According to PBEsol, ScAuOSe (space group Cmme) has a ΔE_f of -1.76 eV/atom.
According to r2SCAN, YScSn (space group P4/nmm) has a ΔE_f of -0.78 eV/atom.
At the HSE06 level, CuNb2O6 (space group P-1) (remark: not the ground state) shows a ΔE_f of -2.29 eV/atom.
At the r2SCAN level, InMgP (space group P3m1, No. 156) shows a ΔE_f of -0.32 eV/atom.